Computed values

## 1L-In2Se3-tet/1L-tin disulfide
r2SCAN+rVV10 results
interlayer binding energy: 11.8 meV/Å^2
interlayer separation: 3.52 Å
interface dipole Δ: -0.0222 eV

## orthorhombic zirconium monosilicide (010)/cubic strontium titanate (100)
r2SCAN+rVV10 results
remark: this method failed a lab check: work of separation
W_sep: 1.95 J/m^2

## rhombohedral diyttrium carbide (0001)/cubic cobalt disilicide (111)
r2SCAN+rVV10 results
W_sep: 3.04 J/m^2
shortest distance across the interface: 2.78 Å
work function of the film minus that of the substrate: -1.21 eV

## Fm-3m Rh(110) on F-43m ZnS(110)
r2SCAN+rVV10 with HSE06 band edges results
remark: this method failed a lab check: a barrier's change between two metals on one substrate
n-type barrier height: 1.54 eV
p-type barrier height: 1.87 eV